First-principles data

Task: estimate the r²SCAN+rVV10 result for Hf₂PtSe₂ (space group No. 139).
Answer: magnetic moment 0.00 Bohr magnetons per atom